Computed values

Within PBEsol, triclinic Li₂Sc₂Ti₃RuO₁₂ (P1) (remark: doubtful: the cell and its end members may not have kept one structure) is found to have a mixing energy relative to LiScTi₂O₆ and LiScRu₂O₆ in the Pmc21 structure of 21.55 meV atom⁻¹.
monoclinic LiScTiRuO₆ (P2₁) was studied in N12 (remark: doubtful: it includes the strain energy of another functional's geometry), where its mixing energy relative to LiScTi₂O₆ and LiScRu₂O₆ in the Pmc21 structure equals 30.79 meV atom⁻¹.